compound & space group & system & functional & remark & result \\
\hline
Zn$_{3}$Al$_{2}$S$_{6}$ & R3, no. 146 & $\mathrm{As_{S}}$ (site 3 of 4), 1 in 18 & MACE-MPA-0 (machine-learned potential) & - & substitution energy 2.06 eV \\
L10 NiFe & - & (101) surface, 12.3 Å film & PBEsol & - & mean density of states in a window of roughly ±0.2 eV centred on E$_{F}$ 0.829 states/eV per atom; spin polarization near E$_{F}$ -56.51 %; largest atomic spin magnetic moment 2.817 μB \\
V$_{2}$Si$_{3}$C$_{5}$ & P3m1, no. 156 & neutral $\mathrm{Vac_{Si}}$ (site 2 of 3), 40-atom cell, from the pure elements & MACE-MPA-0 (machine-learned potential) & - & formation energy 5.34 eV \\
SnGeSeO$_{3}$ & - & ultrathin sheet & PW91 & - & EA 4.71 eV \\
MnFe$_{3}$Ni$_{2}$ & P4/mmm, no. 123 & - & PBE & doubtful & mean density of states in a window of roughly ±0.4 eV centred on E$_{F}$ 0.932 states/eV per atom; spin polarization near E$_{F}$ -8.80 %; largest atomic spin magnetic moment 2.605 μB \\
Sn$_{3}$Ge$_{2}$Si & P3m1, no. 156 & (11-20) surface, 6.4 Å film, hydrogen-capped & PBEsol & - & theoretical band-gap energy 1.03 eV \\
SiGe$_{5}$ & I-4m2, no. 119 & - & PBEsol & - & formation energy 0.02 eV per atom \\
Ga$_{5}$As$_{4}$Sb & Imm2, no. 44 & (100) surface, 6.1 Å film & PET-OMat-S (machine-learned potential) & - & surface energy σ 0.54 J m-2 \\
Sb$_{2}$SeTe$_{2}$ & R3m, no. 160 & ultrathin sheet, 1 layer & r²SCAN+D3(BJ) & doubtful & ionization potential (IP) 5.04 eV \\
Zn$_{3}$Ga$_{2}$O$_{6}$ & Cm, no. 8 & - & LDA & - & average volume per atom 10.9 A^3/atom \\
Zn$_{2}$HfGeO$_{6}$ & R3, no. 146 & $\mathrm{Nb_{Ge}}$, 1 in 4 & PBE & - & theoretical largest eigenvalue gap in the neighborhood of the Fermi level 3.168 eV; theoretical energy gap between occupied and unoccupied states 0.000 eV \\
Hf$_{2}$CSn MAX phase & - & $\mathrm{Pb_{Sn}}$, 12.5% Pb & r2SCAN & doubtful & mean density of states in a window of roughly ±0.4 eV centred on E$_{F}$ 0.343 states/eV per atom \\